DFT results

PbSi3Ge4 (space group #6) | PET-MAD-S 1.6 (machine-learned potential) | bulk modulus B0 65 GPa
B2AlSb3 (space group #20) | r2SCAN meta-GGA | bulk modulus B0 81 GPa
Al2GaP3 (space group #119) | GFN1-xTB (tight binding) | bulk modulus B0 67 GPa
AlB2 (space group P6/mmm) | DFT (PBE) | bulk modulus B0 184 GPa; vs measured: bulk modulus = 170 GPa